compound	symmetry	functional	result
K2Sr3I8	C2/m, no. 12	r²SCAN+rVV10	K-site Vzz -0.70 ×10²¹ V/m²; η of the EFG at K 0.41; magnitude of the K quadrupole coupling constant 1.03 MHz; max. NQR freq. (K) 0.527 MHz
Ti3Zn2Ga	Cmmm, no. 65	r²SCAN	Zn-site Vzz -5.06 ×10²¹ V/m²; η of the EFG at Zn 0.00; magnitude of the Zn quadrupole coupling constant 14.9 MHz; max. NQR freq. (Zn) 4.48 MHz; Ga-site Vzz -6.76 ×10²¹ V/m²; η of the EFG at Ga 0.01
KBaAg2Te4	I4mm, no. 107	r²SCAN+rVV10	K-site Vzz 0.32 ×10²¹ V/m²; η of the EFG at K 0.00; magnitude of the K quadrupole coupling constant 0.461 MHz; max. NQR freq. (K) 0.230 MHz; Ag-site Vzz 3.34 ×10²¹ V/m²; η of the EFG at Ag 0.96
Rb4AcPa3O12	Im-3m, no. 229	r²SCAN	Rb-site Vzz 2.59 ×10²¹ V/m²; η of the EFG at Rb 0.00; magnitude of the Rb quadrupole coupling constant 8.35 MHz; max. NQR freq. (Rb) 4.18 MHz; Ac-site Vzz 0.00 ×10²¹ V/m²
cubic GdCu5	-	r²SCAN	Gd-site Vzz -0.16 ×10²¹ V/m²; η of the EFG at Gd 0.00; magnitude of the Gd quadrupole coupling constant 4.91 MHz; max. NQR freq. (Gd) 2.45 MHz
Ag4In2Ga	P3m1, no. 156	r²SCAN	Ga-site Vzz -6.55 ×10²¹ V/m²; η of the EFG at Ga 0.00; magnitude of the Ga quadrupole coupling constant 27.1 MHz; max. NQR freq. (Ga) 13.5 MHz
HfNi2Ga5	I4/mmm	r²SCAN	Hf-site Vzz -1.28 ×10²¹ V/m²; η of the EFG at Hf 0.00; magnitude of the Hf quadrupole coupling constant 104 MHz; max. NQR freq. (Hf) 22.3 MHz
CaLa4Pt4	I4/m, no. 87	r²SCAN	Ca-site Vzz 3.70 ×10²¹ V/m²; η of the EFG at Ca 0.00; magnitude of the Ca quadrupole coupling constant 3.65 MHz; max. NQR freq. (Ca) 0.783 MHz; La-site Vzz 5.34 ×10²¹ V/m²; η of the EFG at La 0.05